Calculated properties

Zn-for-Al substitution at a threefold Al bonded to three N, close to the interface between Si3N4 and the polar faces of Al0.25Ga0.75N, 0.7 Å inside Al0.25Ga0.75N from interface 1, where its (0001) metal face meets Si3N4 | r2SCAN (remark: one site in one model; shallow levels aren't counted) | thermodynamically stable charge state for all Fermi levels in the Al0.25Ga0.75N gap 0.00 e